| formula | space group | case | functional | remark | result |
|---|---|---|---|---|---|
| KC | I4₁/acd, No. 142 | substitutional P impurity at the C site (P_C), substitution level 1/16 | Hartree-Fock | doubtful: the cell isn't fully relaxed | net spin moment of the cell 1 μB; largest spin moment on one atom 0.574 μB |
| Ti₂Ru₃Sb₂ | R3m, No. 160 | neutral antisite Ti on the Ru sublattice (Ti_Ru) (site 2 of 3), 28-atom host supercell | r²SCAN+D3(BJ)-ATM | doubtful: the moment doesn't fit the electron count, so bands are partly filled on this k-mesh | net spin moment of the cell 3.445 μB; largest spin moment on one atom 1.196 μB |
| Y₄Sc₃InN₈ | P2/m, No. 10 | neutral vacancy on the Sc sublattice (V_Sc) (site 1 of 2), 32-atom host supercell | r²SCAN+D3(BJ) | - | net spin moment of the cell 2.961 μB; largest spin moment on one atom 0.386 μB |
| CuAu-ordered CuInS2 | P-4m2 | Ni substituting for In, 1 in 8 | r²SCAN+rVV10 | doubtful: the moment doesn't fit the electron count, so bands are partly filled on this k-mesh | net spin moment of the cell 2.806 μB; largest spin moment on one atom 1.336 μB |
| ZnFePO5 | P-1 | neutral Fe interstitial, 32-atom cell | DFT-PBEsol | doubtful: the moment doesn't fit the electron count, so bands are partly filled on this k-mesh | net spin moment of the cell 4.127 μB; largest spin moment on one atom 3.539 μB |
| C-type Lu₂Si₂O₇ | - | substitutional Rh impurity at the Si site (Rh_Si), substitution level 1/6 | DFT-r2SCAN | - | net spin moment of the cell 1 μB; largest spin moment on one atom 0.502 μB |
| rhombohedral BiFeO3 | R3c | As substituting for O, 1 in 18 | SCAN+rVV10 | - | net spin moment of the cell 0.997 μB; largest spin moment on one atom 3.953 μB |
| SnZrBr₆ | C2/m, No. 12 | substitutional Sb impurity at the Sn site (Sb_Sn), substitution level 1/4 | rVV10 | - | net spin moment of the cell 1 μB; largest spin moment on one atom 0.440 μB |
| LuCuO₂ | P6₃/mmc, No. 194 | substitutional Sr impurity at the Lu site (Sr_Lu), substitution level 1/8 | MS-PBEl | - | net spin moment of the cell 1.001 μB; largest spin moment on one atom 0.136 μB |
| CaF2-type PtAl₂ | - | substitutional Fe impurity at the Pt site (Fe_Pt), substitution level 1/16 | GAM | doubtful | net spin moment of the cell 2.371 μB |
| RbScIn₂Cl₆ | R3, No. 146 | neutral vacancy on the In sublattice (V_In) (site 1 of 2), 30-atom host supercell | DFT-r2SCAN | - | net spin moment of the cell 1 μB; largest spin moment on one atom 0.405 μB |
| SrBi₂O₆ | P3̄1m, No. 162 | substitutional Co impurity at the Bi site (Co_Bi), substitution level 1/6 | DFT-PBEsol | - | net spin moment of the cell 2 μB; largest spin moment on one atom 1.181 μB |